Computed values

formula, space group, case, method, remark, result
La4Ni3PdZn2, "Cm, no. 8", -, MACE-MPA-0 (machine-learned potential), -, cell volume per atom 21 A^3/atom
MgPb2S2Se, "I4/mmm, no. 139", "neutral magnesium vacancy, 30-atom host supercell", HSE, -, computed largest energy gap near the Fermi level 1.201 eV; computed E_gap (HOMO-LUMO) 0.000 eV
Sn2STe, Pmc21, -, LDA, -, cell volume per atom 27 A^3/atom
(010) In4AlP2As3 surface, "Cm, no. 8", slab thickness = 8.4 Å, rMS-RPBEl, doubtful: it includes the strain energy of another functional's geometry, specific surface energy 0.5 J m-2